DFT (PBEsol) gives orthorhombic NbPb2 (space group Fddd) a D(E) averaged from about 0.4 eV below to about 0.4 eV above E_F of 0.569 states/eV per atom, a G_H of 44.70 GPa, a modulus of elasticity (Hill average) of 115.7 GPa, a Poisson's ratio from the Hill-averaged bulk and shear moduli of 0.294, a longitudinal wave speed c_L in a polycrystal of 3.593 km/s and a speed of sound (shear waves, polycrystal) of 1.940 km/s. r²SCAN+SOC gives a neutral interstitial helium atom (He_i) in tetragonal ScHf3Ir12 (space group P4/mmm) (cell size N_atoms = 32) a D(E) averaged from about 0.4 eV below to about 0.4 eV above E_F of 0.692 states/eV per atom.